crystal & case & method & remark & energy of the transition state with respect to the neutral site plus free H$_2$ [eV] \\
\hline
an O vacancy near the interface of HfO2 on Si(001) & 1.1 Å into the amorphous HfO2 from interface 1, the upper (001) face of Si against HfO2, total charge 0, reaction: the O vacancy + H2 → 2 H on its cations & HISS & one path at one site in one model; the bonds that change differ from those named; an end point may not be fully relaxed; more than one step, with one saddle converged; not checked against measurements & 1.11 \\